Simulation summary

| formula | symmetry | system | theory | remark | result |
|---|---|---|---|---|---|
| Nb2WCrC2 (niobium tungsten chromium carbide) | P4mm | - | LDA | - | electronic DOS in a window of about ±0.4 eV centered on the Fermi energy 0.526 states/eV per atom |
| intermetallic CoPtPdCu | P4mm | point defect Li_Cu, 1 in 8 | PBEsol | - | electronic DOS in a window of about ±0.4 eV centered on the Fermi energy 0.870 states/eV per atom; spin polarization near the Fermi level -48.07 %; total magnetization of the cell 20.15 μ_B; largest atomic spin magnetic moment 2.010 μ_B |
| intermetallic Mg2Rh3In | Cmmm | point defect Mg_Rh (q = 0) (next to 4 In and 4 Mg), 54-atom cell | OFR2 | - | electronic DOS in a window of about ±0.4 eV centered on the Fermi energy 0.426 states/eV per atom |
| intermetallic MnFe2Ni2 | P4/mmm | point defect Cr_Fe (next to 4 Fe, 4 Mn and 4 Ni), 25% Cr | r2SCAN+SOC | doubtful | electronic DOS in a window of about ±0.4 eV centered on the Fermi energy 0.747 states/eV per atom; total magnetization of the cell 17.25 μ_B; largest atomic spin magnetic moment 3.623 μ_B; maximum absolute site-resolved orbital moment m_orb 0.054 μ_B |
| intermetallic Mg2Y3 | P4/mmm | point defect Y_Mg (q = 0) (site 1 of 2), 40-atom cell | r2SCAN+SOC | - | electronic DOS in a window of about ±0.4 eV centered on the Fermi energy 1.188 states/eV per atom |
| Cr5Ge3C | P6_3/mcm | point defect Mo_Cr (8-fold site), 1 in 20 | PBEsol | - | electronic DOS in a window of about ±0.4 eV centered on the Fermi energy 0.951 states/eV per atom; spin polarization near the Fermi level 0.31 %; total magnetization of the cell 12.41 μ_B; largest atomic spin magnetic moment 0.715 μ_B |
| CaCu3Ir4O12 (calcium copper iridium oxide) | Im-3 | point defect Au_Cu, 1 in 6 | r2SCAN+rVV10 | - | electronic DOS in a window of about ±0.4 eV centered on the Fermi energy 0.595 states/eV per atom |
| 4H-niobium diselenide | P-6m2 | point defect N_Se (site 3 of 4), 1 in 24 | GFN1-xTB (tight binding) | doubtful: it relaxed to a cell whose proportions differ from the given one's by over 8% | electronic DOS in a window of about ±0.4 eV centered on the Fermi energy 1.092 states/eV per atom |